DFT results

At the PBE level, MgSiN2 in R3m (+3% biaxial strain in the (0001) plane, other dimensions held) shows an elastic strain energy of 22.48 meV atom⁻¹ and a direction-averaged in-plane stress σ_ip (positive for tension) of 10.29 GPa.